1. FeSi-type RuSi (P2$_1$3), (001) in-plane biaxial strain of +0.75%: hybrid DFT (HSE06) volume per atom 12.9 Å³/atom
2. tetragonal Sr$_4$Sb$_2$O (I4mm), -2% uniaxial deformation along [001]: SevenNet-0+D3(BJ) (machine-learned potential) (remark: doubtful) E$_{strain}$ 2.290 meV atom⁻¹, uniaxial stress (+ tensile, − compressive) -1.245 GPa
3. cubic GeSi$_7$ (P$\bar{4}$3m), +2.4% uniaxial deformation along [111]: DFT (r2SCAN) E$_{strain}$ 6.722 meV atom⁻¹, uniaxial stress (+ tensile, − compressive) 4.407 GPa
4. NaCl-type SrO: hybrid DFT (HSE06) calculated band gap E$_g$ 4.77 eV [lab value: band gap 5.7 eV]
5. rhombohedral Sn$_2$Pd$_3$Ca$_2$ (R3m): r²SCAN+D3(BJ) electronic density of states near the Fermi level (within about 0.2 eV) 0.536 states/eV per atom
6. tetragonal Ni$_4$Ti (I4/m): DFT (r2SCAN) (remark: without LO-TO splitting) highest Γ-point phonon frequency 258 cm⁻¹
7. orthorhombic HgCd$_4$S$_4$Te (Imm2), (001) in-plane biaxial strain of +1%: DFT (LDA) volume per atom 26.2 Å³/atom
8. gahnite (Al$_2$ZnO$_4$), (110) in-plane biaxial strain of -1%: SCAN0 calculated direct gap E$_g$,dir 7.175 eV
9. cubic Cu$_4$AgAl (F$\bar{4}$3m): PET-OMAD-S (machine-learned potential) lowest optical-branch frequency at the BZ center (negative for an imaginary mode) 36.85 cm⁻¹
10. K2YInO4 (P2/m): r²SCAN+D3(BJ) E$_{form}$ -2.45 eV/atom
11. triclinic In$_2$YCsBr$_3$Cl$_3$ (P1): DFT (PBEsol) electron effective mass m* 0.87 m_e
12. orthorhombic CoIrRuNb (Pmmm): DFT (r2SCAN) largest Nb–ligand distance in the first coordination shell 2.704 Å
13. orthorhombic AgCs$_2$As (Cmcm), (001) in-plane biaxial strain of +4.5%: HISS+SOC calculated band gap E$_g$ 1.80 eV
14. hexagonal CuCo$_3$Mo$_2$ (P$\bar{6}$m2): MACE-MPA-0 (machine-learned potential) volume per atom 12.7 Å³/atom
15. Co2AlSi2 (P-3m1): rSCAN (remark: doubtful: it includes the strain energy of another functional's geometry) E$_{form}$ -0.47 eV/atom
16. wurtzite AlN, (11$\bar{2}$0) in-plane biaxial strain of -2.4%: MEAM (force field) E$_{strain}$ 6.885 meV atom⁻¹, mean biaxial stress (tension positive) -3.916 GPa